First-principles data

| compound | method | remark | result |
|---|---|---|---|
| Mo-site W paired with a neighbouring Te vacancy in free-standing ML 2H-MoTe2 | HSE06 | not checked against measurements | formation energy when neutral (from bcc W, bcc Mo and solid Te) 3.19 eV |
| Bi substitutional at the W site of freestanding single-layer 2H-WSe2 | HSE06 | a lower bound, as the guest's own compounds aren't counted; not checked against measurements | uncharged-defect formation energy (W-rich, μ_Bi from solid Bi) 5.46 eV; uncharged-defect formation energy (Se-rich, μ_Bi from solid Bi) 3.52 eV |
| Zr on W's site beside a vacancy of S in free-standing monolayer 2H-WS2 | r2SCAN+rVV10 | not checked against measurements | formation energy when neutral (from hcp Zr, bcc W and α-S) 2.25 eV |
| Cu on Pt's site in free-standing monolayer 1T-PtSe2 | rev-vdW-DF2 | not checked against measurements | formation energy when neutral (from fcc Cu and fcc Pt) 1.77 eV |
| freestanding monolayer h-BN with In substituted at the B site | HSE06 | depends on the cell's size; not checked against measurements | neutral formation energy referenced to solid In and α-B 6.87 eV |
| Pb substitutional at the S site of freestanding single-layer 2H-MoS2 | r2SCAN+rVV10 | not checked against measurements | formation energy when neutral (from fcc Pb and α-S) 2.68 eV |
| Fe substitutional at the Se site of freestanding single-layer 2H-MoSe2 | rev-vdW-DF2 | not checked against measurements | formation energy when neutral (from bcc Fe and solid Se) 3.92 eV |
| N on Si's site in free-standing monolayer MoSi2N4 | HSE06 | not checked against measurements | formation energy when neutral (from N2 gas and diamond-structure Si) 9.65 eV |
| free-standing 1T-ZrSe2 monolayer with H at the Se site | HSE06 | depends on the cell's size; not checked against measurements | E^f[D^0] with H2 gas and solid Se as reservoirs 2.30 eV |
| a vacancy of S in free-standing monolayer 1T-HfS2 | r2SCAN+rVV10 | depends on the cell's size; not checked against measurements | ΔHf for q = 0 with α-S as the reservoir 3.91 eV; E_f (q = 0, Hf-rich) 1.30 eV; E_f (q = 0, S-rich) 3.91 eV |
| opposite-side S divacancy in free-standing 1T-phase monolayer SnS2 | HSE06 | depends on the cell's size; not checked against measurements | ΔHf for q = 0 with α-S as the reservoir 2.42 eV; E_f (q = 0, Sn-rich) 1.06 eV; E_f (q = 0, S-rich) 2.42 eV |
| S interstitial embedded within the layer of free-standing single-layer Janus 2H-MoSSe | r2SCAN+rVV10 | the same atoms are lower as another defect; not checked against measurements | ΔHf for q = 0 with α-S as the reservoir 4.97 eV |